Calculated properties

## Tl3Mg in P63/mmc, -1.5% uniaxial strain along [11-20]
PBE results
volume: 29 Å3/atom